Simulation summary

Q: What does r2SCAN+U give for ZnMnVO4 [Imma]?
A: The maximum atomic magnetic moment μ_max is 4.02 μ_B, the magnetic polarization J is 0.92 T and the ferromagnetic stabilization energy relative to the lowest competing magnetic order is 6 meV per magnetic atom.

Task: estimate the r2SCAN+U result for calcium ferrite [C2/c].
Answer: maximum atomic magnetic moment μ_max 3.98 μ_B, magnetic polarization J 0.00 T and ferromagnetic stabilization energy relative to the lowest competing magnetic order -1 meV per magnetic atom
Experimentally, CaFe2O4 (Pnma) has an ordered moment of 4 μB (for Fe, 4.2 K).